Computed values

According to DD-r²SCAN + one-dimensional multiphonon theory with HSE06 coupling, Ba on Zr's site in monoclinic ZrO2 (P21/c) (net spin 1 μB at charge -1 and 0 μB at charge -2) (remark: one charge is never the lowest (negative U); the host also self-traps holes; from an extrapolated curve; near or past the s-wave limit, so it only shows fast capture; depends on where the coupling is taken; such values missed their lab check badly, and real capture can be far faster) has a hole capture cross section by direct multiphonon emission at 300 K for the defect in charge state -2 of 9.5e-15 cm².

At the r²SCAN on r²SCAN+rVV10 geometries level, a surface Hf atom (bonded to 6 O, and to O of the adsorbate; 1.9 Å below the adsorbate-free surface's top heavy atom) beside the adsorbed product of the step O-H* + AlMe2(OiPr) → O-AlMe(OiPr)* + CH4 on hydroxylated ($\bar{1}$11) surface of monoclinic HfO$_{2}$ (2.3 terminal OH/nm², 2.3 bridging OH/nm², 2.3 H$_{2}$O/nm²) (θ = 0.76 nm⁻²) (remark: the product may have lower forms) shows a ground-state Bader charge of Hf of 2.68 e and a q$_{Bader}$(Hf) with the core hole (hole charge included) of 2.82 e.

According to r2SCAN, an O atom (bonded to 3 Ga; 2.62 Å from the defect) at an O vacancy holding two H (charge 0; as two H on metals; the missing O was bonded to 2 Ga and 1 Zn; nearest metals Ga at 1.8 Å, Zn at 2.0 Å, Zn at 3.0 Å, Zn at 3.1 Å and Ga at 3.2 Å) in amorphous oxide of Ga and Zn in the atomic ratio 1:1 (remark: not checked against measurements; a learned potential made the glass; includes a lasting rearrangement of the glass; with the core hole its sign may differ) has an O 1s binding energy shift in the initial-state approximation, relative to the O mean in the pristine film of 0.32 eV and an initial-state oxygen 1s core-electron binding energy minus that of the same atom without the defect of -0.18 eV.

At the HSE06 on r²SCAN geometries level, a Zn atom (bonded to 4 O; 3.24 Å from the defect) at an O vacancy holding one H (charge -1; as H on metal; the missing O was bonded to 1 In and 2 Ga; nearest metals Ga at 1.8 Å, Ga at 2.0 Å, In at 2.5 Å, Zn at 3.3 Å and Ga at 3.4 Å) in amorphous In-Ga-Zn-O (In:Ga:Zn = 1:4:1) (remark: such values missed their lab check; a learned potential made the glass; it may ionize in a larger cell; metals trap two of the electrons, and in HSE06 such forms are almost never as stable as charge +1) shows a ⁶⁷Zn C_Q of -26.8 MHz.

According to RPBE-D3//r²SCAN+rVV10, hexafluoroacetylacetone (enol) adsorbed on hydroxylated wurtzite ZnO(0001), with 5.6 bridging OH per nm² (molecular adsorbate, areal density 0.92 nm⁻²) (remark: not checked against measurements; the slab has an unscreened polarization field; a bond of the surface opens) has a binding energy to the surface (negative if bound) of -1.98 eV.

At the r2SCAN level, the recoil ejection of AlCl from the surface of initially unterminated α-Al$_{2}$O$_{3}$(0001) carrying O-to-2 Cl replacements at 2.9 per nm² (kick along the outward normal to the group fragment of 1 Al and 1 Cl as a whole, which has 2 Al-O and 2 Al-Cl bonds to the surface and whose Al lies 1.64 Å below the highest atom, 1.37 nm² cell at 0 K) shows a mean Al–O anchoring bond length, pre-kick of 1.81 angstrom, a mean Al–Cl anchoring bond length, pre-kick of 2.44 angstrom, an initial Al-Cl bond length within the group of 2.13 angstrom, a net Bader charge on the group before the kick of 1.65 e, a net Bader charge of the kicked aluminum atom prior to recoil of 2.44 e and a pre-recoil average Bader net charge of the chlorine atoms bonded to it of -0.81 e.

At the HSE06 level, near-interface O vacancy in HfO$_{2}$/GaN(0001) (1.5 Å inside the a-HfO$_{2}$ layer, measured from interface 2 with the N-face (000$\bar{1}$) of GaN, site bonded to 3 Hf atoms) (remark: one site in one model) shows a spin-only total magnetic moment of the supercell, charge state -2 of 0.00 Bohr magnetons, a d(Hf–Hf), shortest across the vacancy in the -2 charge state of 2.92 angstrom and a Hirshfeld spin moment of the Hf atom carrying the most spin, charge state -2 of 0.13 Bohr magnetons.

At the DD-PBE0 on HSE06 geometries level, Cu on Si's site in 3C-SiC (F-43m) (3C polytype, charge +1, spin 1, about C3v symmetry, nucleus: Si with 4 C at 1.87 to 1.90 Å, 3.13 Å from the atom with the most spin, mean of 3 alike) shows a Voronoi atomic spin population ρ of 0.004 electrons.

According to r2SCAN, a freestanding 2.94 nm thick membrane with (110) surface orientation, made of MoSi$_{2}$ (molybdenum silicide) (I4/mmm) (13-atomic-layer slab, ordered O adsorption on the top side at a coverage of 5.6 × 10¹⁴ atoms/cm²) has a relaxed interlayer distance between layers 1 and 2 from the top of 2.229 angstrom, a relaxed interlayer distance between layers 2 and 3 from the top of 2.265 angstrom and a relaxed interlayer distance between layers 3 and 4 from the top of 2.264 angstrom.

At the RPBE//r²SCAN+rVV10 level, the reaction Zr(NMe2)3* + F* + HNMe2(g) → Zr(NMe2)4* + HF(g) at a top Zr atom (originally bonded to 6 F) on ($\bar{1}$11) face of β-ZrF$_{4}$ (1.80 nm² slab cell) (remark: not checked against measurements; a state may be metastable) shows a reaction energy of ligand uptake of 1.76 eV.

According to HSE06, substitutional Cu on an Ga site with added H near the amorphous SiO$_{2}$/amorphous InGaZnO$_{4}$ interface (2.8 angstroms inside the InGaZnO$_{4}$ (amorphous) from interface 1) (remark: one site in one model) has a spin-only total magnetic moment of the supercell, charge state +1 of 2 Bohr magnetons and a Hirshfeld spin moment of the Cu atom carrying the most spin, charge state +1 of 1.04 Bohr magnetons.

At the ωB97M-V/SMD//B3LYP-D4 level, aqueous etching of the Si–O linkage of the cluster Si(OH)$_{3}$-OC(O)CH$_{3}$, a model of deposited SiO$_{2}$, by H$_{3}$PO$_{4}$ (extra explicit waters: 3, etchant: 1 M, mechanism: associative) (remark: this method missed its lab check) shows a Gibbs free energy of the reactant complex relative to the separated reactants at 25 °C of 11.3 kJ mol⁻¹, a first transition-state free energy referenced to the reactants at infinite separation (silicon–oxygen bond formation, 25 °C) of 36.6 kJ mol⁻¹, a free energy of the adduct intermediate relative to the isolated reactants at 25 °C of 28.3 kJ mol⁻¹ and a relative Gibbs energy of the post-reaction complex (25 °C, separated reactants as zero) of -11.5 kJ mol⁻¹.

According to r2SCAN, the O-vacancy pair (O$_{\mathrm{P}}$–V$_{\mathrm{In}}$) in InP (indium phosphide) (charge -2, C3v symmetry, atom: the defect's O, with 3 In as neighbours) (remark: the cell may be too small) has an Einstein frequency along the stiffest axis (all other atoms fixed) of 401 cm⁻¹, an Einstein wavenumber along the intermediate principal axis (all other atoms fixed) of 400 cm⁻¹ and an Einstein-oscillator wavenumber ν̃_E for one atom vibrating along its axis of smallest force constant in an otherwise rigid lattice of 219 cm⁻¹.

According to r²SCAN+rVV10, 6.5 Cl atoms nm⁻² on initially bare Si$_{0.5}$Ge$_{0.5}$(100) with p(2×2) buckled dimers (1.23 nm² slab cell) (remark: one random arrangement of the alloy) has a ⟨q$_{Bader}$⟩ before modification, surface Ge sites taking up 1 added Cl of 0.03 e, a Q$_{Bader}$ (mean, after modification) of surface Ge bonded to 1 added Cl of 0.35 e, a mean length of the intact back bonds to Ge, Si before the modification (surface Ge bonded to 1 Cl of the added atoms) of 2.488 Å and a mean length of the intact back bonds to Ge, Si after the modification (surface Ge bonded to 1 Cl of the added atoms) of 2.439 Å.

According to ωB97X-D3(BJ), the pre-reaction complex of the gas-phase oxidative addition Rh(CH$_{2}$CHCH$_{2}$)(CO) + N$_{2}$H$_{4}$ → Rh(CH$_{2}$CHCH$_{2}$)(NH$_{2}$)$_{2}$(CO) (calculated as a singlet) has a scissile N–N bond distance of 1.43 angstrom, a Mayer bond order of the N-N bond cleaved in the reaction of 1.07, a bond distance d_Rh–N of the shorter bond created by the reaction of 2.16 angstrom, a Rh–N bond order (Mayer) for the shorter of the bonds formed in the reaction of 0.36, a Rh-N distance, longer of the reaction's new bonds of 3.05 angstrom and a Mayer BO of the longer Rh-N bond created by the reaction of 0.00.

At the RPBE//rev-vdW-DF2 level, the surface reaction cyclo[C(O)CHCHCHCHCH](a) → CHCHCHCHCHCO(a) on the Rh(100) facet shows an E$_{a}$ from the adsorbed reactant of 0.79 eV.

According to binary-encounter-Bethe (BEB) theory on G0W0 levels//ωB97X-D3(BJ), gaseous AsF4 (name: arsenic tetrafluoride) (remark: not checked against measurements) has an electron-impact TICS at 100 eV of 7.49 Å², an electron-impact TICS at 200 eV of 6.88 Å², an electron-impact TICS at 500 eV of 4.55 Å² and an electron-impact TICS at 1000 eV of 2.89 Å².

At the ωB97X-D3(BJ) level, the product complex of the gas-phase protolysis Ru(MeCp)2 + HCl → Ru(MeCp)Cl + MeCpH (singlet; MeCpH: 1-methylcyclopentadiene) shows a length of the Ru–C bond that is cleaved in the reaction of 2.12 angstrom, a Ru-C MBO (bond broken on reaction) of 2.33, a length of the H–Cl bond that is cleaved in the reaction of 2.45 angstrom, a H-Cl MBO (bond broken on reaction) of 0.00, a r(Ru–Cl) for the bond made in the reaction of 2.41 angstrom and a Mayer bond order (MBO) of the Ru–Cl bond created during the reaction of 0.76.

According to HSE06, an O vacancy close to the SiO$_{2}$/Al$_{0.25}$Ga$_{0.75}$N interface for the two polar orientations of Al$_{0.25}$Ga$_{0.75}$N (1.4 Å into the amorphous SiO2 from interface 1, the metal face, (0001), of Al0.25Ga0.75N against SiO2, total charge +1, reaction: H in the O vacancy → the vacancy + H on a nearby anion) (remark: one path at one site in one model; not checked against measurements) has a forward barrier height of 3.00 eV.

According to CCSD(T)//ωB97X-D3(BJ), the gas-phase dissociative ionization e⁻ + YCl3(NHMe2) → YCl2(NHMe2) + Cl⁺ + 2 e⁻ (remark: not checked against measurements) has a thermochemical onset at 0 K of 18.64 eV.

At the HSE06 ΔSCF on r²SCAN+rVV10 geometries level, an O atom (bonded to H and C, and to Ti of the surface; donating an H bond to O) of intact adsorbed iPrOH on bare anatase TiO2(101) (coverage 0.86 per nm²) (remark: not checked against measurements) shows an O 1s core-level shift (CLS) vs. O bonded to H and C in gas-phase iPrOH of 0.23 eV.

At the DD-PBE0 on HSE06 geometries level, Mg on Al's site next to Zr on Al's site in wurtzite AlN (P63mc) (charge -1, spin 1/2, about Cs symmetry, nucleus: Al with 4 N at 1.83 to 1.90 Å, 3.13 Å from the atom with the most spin, mean of 2 alike) (remark: the isotropic part lacks core polarization) shows a ²⁷Al isotropic hyperfine coupling constant of 6.36 MHz and an axial part b of the aluminum-27 hyperfine interaction (A∥ = A$_{iso}$ + 2b) of 1.06 MHz.

According to HSE06, host Si-O bond close to the interface of an amorphous Al$_{2}$O$_{3}$ film on amorphous SiO$_{2}$ (0.4 Å into the amorphous Al2O3 from interface 1, total charge 0, reaction: among the atoms of Si-O + a free H atom, a step that breaks Al-O, Al-O and Al-O and forms Al-O and O-H) (remark: one path at one site in one model; a more direct path may be much lower; not checked against measurements) has a forward barrier height of 1.65 eV and a reverse barrier of 0.78 eV.

At the ωB97X-D3(BJ) level, the gas-phase protolysis Pt(CH3)3Cp + CH3SH → Pt(CH3S)(CH3)2Cp + CH4 shows a length of the reacting Pt–C bond in the first reactant of 2.05 angstrom, a Mayer bond order of the first reactant's reacting platinum–carbon bond of 0.94, a Hirshfeld partial charge on the Pt atom of the first reactant of 0.49 e, a H–S bond length (reacting bond, second reactant) of 1.34 angstrom and a Mayer bond order in reactant 2 of the H–S bond involved in the reaction of 0.98.

At the r²SCAN+rVV10 level, diamond(100)-(2×1), with one H on each dimer atom, after adsorbing 2.0 HCl per nm² (1.01 nm² cell) (remark: a rebuilt layer, which a real surface needn't reach) shows a Q$_{Bader}$ (mean) of added H bound to 1 Cl of 0.33 e and an average H–Cl bond length of added H bonded to 1 Cl of 1.298 angstrom.

At the r2SCAN level, an O atom (bonded to 1 In and 2 Ga at 1.78 to 2.25 Å) in amorphous oxide of In and Ga in the atomic ratio 1:2 (no defects, quench #4) (remark: such values missed their lab check; a learned potential made the glass) shows an electric quadrupole coupling constant C_Q of the O-17 nucleus of 4.72 MHz and a quadrupolar asymmetry parameter η$_{Q}$ of 0.65.

According to r²SCAN with a full core hole, an O atom (neighbours In at 2.11 Å (which has 5 O), In at 2.15 Å (5 O), In at 2.19 Å (6 O)) in In$_{2}$O$_{3}$ with an amorphous structure (no defects, quench #7, broadening = 1 eV, energy calibrated to expt. ZnO peak) (remark: such values missed their lab check; a learned potential made the glass) has a rising-edge energy at 0.25 Mb in the O K-edge absorption spectrum of 531.07 eV, a centroid energy of the O K-edge absorption spectrum between 528 and 548 eV of 538.39 eV, an O K-edge XAS peak position (1st of 2 peaks) of 532.8 eV and an O K-edge XAS peak position (peak 2 of 2) of 537.0 eV.

According to harmonic transition-state theory on RPBE//rev-vdW-DF2, the reaction CC(O)CO* → CC(C)O* + O* on Ir(100) has a base-10 logarithm of the forward reaction rate constant in s⁻¹ at 200 °C of -3.7, a base-10 logarithm of the forward reaction rate constant in s⁻¹ at 300 °C of -1.0, a base-10 logarithm of the forward reaction rate constant in s⁻¹ at 400 °C of 0.9 and a log10 of the reverse reaction rate per site in s⁻¹ at unit coverages and 300 °C of 5.2.

At the HSE06 on r²SCAN+rVV10 geometries level, HfO$_{2}$:Mg (Pca2₁, 6.25% cation-site substitution, 3.12% of O sites vacant for charge balance) (in-plane lattice fixed to the polar phase's (111) plane at -2% biaxial strain, most stable orientation of this phase, one Hf$_{30}$Mg$_{2}$O$_{62}$ special quasirandom structure) (remark: not checked against measurements) shows a calculated band gap (counting any defect levels) of 5.48 eV.

At the r²SCAN-D4/SMD//B3LYP-D4 level, the wet-etch step in which HF in water breaks the Hf-O bond of the HfO$_{2}$ cluster model Hf(OH)$_{3}$-OHf(OH)$_{3}$ (1 M etchant, 2 more waters treated explicitly, bond from the metal to the incoming group forms first) (remark: this method missed its lab check; includes the metal's uptake of water; the metal may hold too few waters; forms with a further bridge, which can be much lower, were left out) shows a Gibbs free energy of the reactant complex relative to the separated reactants at 25 °C of -59.9 kJ mol⁻¹, a ΔG$_{TS1}$ referenced to the separate reactants (Hf–F bond making and H transfer, T = 25 °C) of -39.3 kJ mol⁻¹, a relative Gibbs energy ΔG of the intermediate (bond uncleaved, incoming non-water group bound to the metal, 25 °C, separated reactants as zero) of -119.6 kJ mol⁻¹, a free energy of the second transition state (Hf–O bond breaking) relative to the isolated reactants at 25 °C of -72.6 kJ mol⁻¹ and a relative Gibbs energy of the post-reaction complex (25 °C, separated reactants as zero) of -75.3 kJ mol⁻¹.

At the r²SCAN ΔSCF on r²SCAN+rVV10 geometries level, an O atom (in C5H7O2, which has no bond to the surface; bonded to C; accepting 2 H bonds from O; one of 2 alike) of reacted acetylacetone (enol) (split into C5H7O2 (with no bond to the surface) and H (on O)) on hydroxyl-covered MgO(111) bearing 13.1 bridge-bonded OH per nm² (θ = 1.09 nm⁻²) (remark: other products may be lower) shows an E$_{B}$(O 1s) (adsorbate-free surface E$_{vac}$ = 0, calibrated to one experimental line) of 534.46 eV, an O 1s binding energy shift relative to the substrate peak of 2.23 eV, an initial-state contribution to the O 1s core-level shift relative to the substrate peak of 2.21 eV and an O 1s XPS shift due to final-state effects, measured from the substrate's own peak of 0.02 eV.

According to r²SCAN on r²SCAN+rVV10 geometries, the adsorbed product of the step OMe* → H2C=O* + H* (earlier: OMe is adsorbed alone) on Ta(110) (clean surface) (θ = 0.81 nm⁻²) (remark: the product may have lower forms) has a post-adsorption work function φ of 4.59 eV.